[r2SCAN meta-GGA] Rb2BeF4 [Pnma]: r2SCAN gap without SOC = 7.88 eV
[r²SCAN + spin-orbit coupling] C5H6OS [P2_1/c]: band gap E_g including spin-orbit coupling (r2SCAN) = 3.76 eV
[r²SCAN+rVV10] Cd4BeTe5 [I-4]: bulk elastic modulus = 46 GPa
[r2SCAN meta-GGA] Y6PtS5 [C2/m]: density of states at the Fermi level with spin-orbit coupling = 0.31 per eV per atom, cohesive energy with SOC = 5.81 eV atom⁻¹
[r2SCAN meta-GGA] Ti2TaRh3 [P2/m]: average QTAIM atomic volume of Ti = 9.5 Å3, average QTAIM atomic volume of Ta = 14.3 Å3, average QTAIM atomic volume of Rh = 19.0 Å3
[r2SCAN meta-GGA] Th5Sn3 [P6_3/mcm]: density of states at the Fermi level with spin-orbit coupling = 0.56 per eV per atom
[r²SCAN+rVV10] C4H8Cl4O2Te [Cmcm]: energy separation between the two highest valence bands = 0.19 eV
[r2SCAN meta-GGA] Sr2CuO2F2 [I4/mmm]: ΔE_f = -2.90 eV atom⁻¹
[r2SCAN meta-GGA] Ca2La7 [P-31m]: orbital-resolved DOS at E_F for Ca 3d (eV⁻¹ per Ca atom) = 0.51, orbital-resolved DOS at E_F for La 5d (eV⁻¹ per La atom) = 0.86, orbital-resolved DOS at E_F for La 4f (eV⁻¹ per La atom) = 0.089
[r²SCAN+rVV10] ordered NbSe1.5S0.5 [P-6m2]: NN Nb–S separation = 2.51 Å, NN Nb–Se separation = 2.60 Å
[r2SCAN meta-GGA] Sc2Ir2Ga [Immm]: CIELAB lightness L* = 71, CIELAB a* = 5, CIE 1976 b* coordinate = -2, chroma in the CIE L*a*b* colour space = 5
[HSE06 hybrid DFT] RbScP2S6 [Fdd2]: calculated VBM–CBM gap = 3.66 eV
[r²SCAN+rVV10] RaCuCmS3 [Cmcm]: Cm spin moment magnitude (with SOC) = 6.45 Bohr magnetons
[r2SCAN meta-GGA] Y4MgSe5 [I4/m]: average QTAIM atomic volume of Y = 16.3 Å3, average QTAIM atomic volume of Mg = 6.2 Å3, average QTAIM atomic volume of Se = 32.4 Å3
[r2SCAN meta-GGA] Rb2Cr2O7 [C2/c]: NN Cr–O separation = 1.60 Å, NN Rb–O separation = 2.89 Å
[r2SCAN meta-GGA] Sr2ScHfO6 [C2/m]: electron occupation of the 3d subshell per scandium atom = 1.2, centroid of the occupied Sc 3d PDOS (E_F = 0) = -2.22 eV, electron occupation of the 5d subshell per hafnium atom = 1.8, centroid of the occupied Hf 5d PDOS (E_F = 0) = -2.64 eV, electron occupation of the 2p subshell per oxygen atom = 5.0, centroid of the occupied O 2p PDOS (E_F = 0) = -1.59 eV